| formula | symmetry | case | functional | remark | result |
|---|---|---|---|---|---|
| BaS4SnZn | Fdd2, #43 | point defect H_i, in the growth that favours it most | r2SCAN+rVV10 with HSE06 band edges | - | defect formation energy at the valence band maximum (q = +1) -0.50 eV; defect formation energy at the valence band maximum (q = 0) 2.06 eV; defect formation energy at the valence band maximum (q = -1) 3.77 eV |
| (010)-oriented bilayer strontium ruthenate surface | Ccce, #68 | top layer O, then Sr | DFT (r2SCAN) | - | electron work function 1.95 eV |
| AlCdSbTe | R3m, #160 | point defect Li_Cd, in the growth that favours it most | r2SCAN+rVV10 with HSE06 band edges | - | defect formation energy at the valence band maximum (q = 0) 1.11 eV; defect formation energy at the valence band maximum (q = -1) 1.16 eV |
| Ba2VN3 | Cmce | S on N's site, site 8f at 0 0.1 0.37 | r2SCAN with HSE06 band edges | further charges may be stable | photoluminescence linewidth at 300 K for recombination of a valence-band hole with the defect in charge state 0 0.44 eV |